First-principles data

Ni6In2N [P4/mmm, #123], neutral nickel vacancy (12-fold site), 36-atom cell by DFT (PBEsol) -> density of states within about 0.4 eV of the Fermi level 0.728 states/eV per atom
Hf3Se [I-4, #82] by MVS -> density of states within about 0.4 eV of the Fermi level 0.532 states/eV per atom
4Hc-TaSe2, tin atom occupying a selenium lattice site (site 1 of 4), 1 in 24 by HSE12 -> density of states within about 0.4 eV of the Fermi level 0.404 states/eV per atom
Nb2BAs [P63/mmc, #194], antimony atom occupying an arsenic lattice site, 1 in 8 by r2SCAN meta-GGA -> density of states within about 0.4 eV of the Fermi level 0.294 states/eV per atom
Bi3AsSe2 [C2/c, #15] by r2SCAN meta-GGA -> density of states within about 0.4 eV of the Fermi level 0.543 states/eV per atom
Ba3Nb2S7 [I4/mmm, #139], neutral sulfur interstitial, 24-atom cell by rev-vdW-DF2 -> density of states within about 0.4 eV of the Fermi level 0.273 states/eV per atom
Y3WO7 [C2221, #20], nitrogen atom occupying an oxygen lattice site (site 2 of 5), 1 in 28 by DFT (PBEsol) -> density of states within about 0.4 eV of the Fermi level 0.263 states/eV per atom
γ-TiAl [P4/mmm], Ba substituting for Ti, 1 in 16 by PBEsol+U -> density of states within about 0.4 eV of the Fermi level 0.912 states/eV per atom